compound, symmetry, case, functional, result
Sn5Te4, I4/mmm, -, MACE-MPA-0 (machine-learned potential), frequency of the lowest Γ-point optical mode (negative values denote imaginary frequencies) -49.47 cm^-1
ScPb2NbO6, Pmm2, -, MACE-MPA-0+D3(BJ) (machine-learned potential), frequency of the lowest Γ-point optical mode (negative values denote imaginary frequencies) -96.23 cm^-1
orthorhombic perovskite BaPbO3, -, -0.5% uniaxial strain along [100], DFT (PBEsol), frequency of the lowest Γ-point optical mode (negative values denote imaginary frequencies) 67.98 cm^-1
GaAlO3, R-3c, -, DFT (PBE), frequency of the lowest Γ-point optical mode (negative values denote imaginary frequencies) -162.7 cm^-1
Sn2Ge2Se3Te3, Cm, -, PET-OMat-S (machine-learned potential), frequency of the lowest Γ-point optical mode (negative values denote imaginary frequencies) 29.63 cm^-1
InGaAlN3, Imm2, -, DFT (PBEsol), frequency of the lowest Γ-point optical mode (negative values denote imaginary frequencies) 127.3 cm^-1
wurtzite InSb, P63mc, at 0.5 GPa, MACE-MPA-0 (machine-learned potential), frequency of the lowest Γ-point optical mode (negative values denote imaginary frequencies) 34.23 cm^-1
AgBiO2, R-3m, -, r2SCAN meta-GGA, "frequency of the lowest Γ-point optical mode (negative values denote imaginary frequencies) 13.19 cm^-1; orientationally averaged electronic relative permittivity εr,∞ 5.992; mean long-wavelength refractive index 2.448; refractive index difference ne − no -0.266"
TiMoC, P31m, -, PET-MAD-S 1.6 (machine-learned potential), frequency of the lowest Γ-point optical mode (negative values denote imaginary frequencies) 128.2 cm^-1
Cd2SbI, P4/mmm, -, PET-MAD-S 1.6 (machine-learned potential), frequency of the lowest Γ-point optical mode (negative values denote imaginary frequencies) 14.70 cm^-1
BaMgBi2Sb2, Cm, -, PET-OMAD-S (machine-learned potential), frequency of the lowest Γ-point optical mode (negative values denote imaginary frequencies) 41.39 cm^-1
Hf2SnGeO8, Immm, -, r2SCAN meta-GGA, frequency of the lowest Γ-point optical mode (negative values denote imaginary frequencies) 56.47 cm^-1